First-principles data

rhombohedral ordered Cs₀.₅Li₀.₅InCl₄ (space group #148) / r2SCAN+rVV10 shifted to the HSE06 gap / onset of direct absorption at 1 per μm: 5.01 eV / computed onset above band gap: 0.01 eV / onset of direct absorption at 10 per μm: 5.42 eV / direct absorption at 589 nm: 0.00 per μm / efficiency of an ideal solar cell 0.5 μm thick by direct absorption: 0.0 %
tetragonal PtRh₄Y₅ (space group #123) / DFT (r2SCAN) (remark: metallic, and in good metals electrons carry most of the heat) / bulk over shear modulus: 3.55 / longitudinal sound speed: 4.33 km/s / transverse sound speed: 1.96 km/s / mean sound speed: 2.21 km/s / Debye temperature: 241 K / minimum lattice thermal conductivity: 0.62 W/(m K)
cubic KCs₂AsCl₆ (space group #225) / r2SCAN+rVV10 / field gradient Vzz (Cs): 0.00 ×10²¹ V/m² / field gradient Vzz (K): 0.00 ×10²¹ V/m² / field gradient Vzz (As): 0.00 ×10²¹ V/m² / field gradient Vzz (Cl): 12.3 ×10²¹ V/m² / field gradient's asymmetry (Cl): 0.00 / quadrupole coupling size (Cl): 24.2 MHz
orthorhombic Zn₄Ca₃Ge₄ (space group #71) / DFT (r2SCAN) / mean interband ε2 from 800 to 2500 nm: 12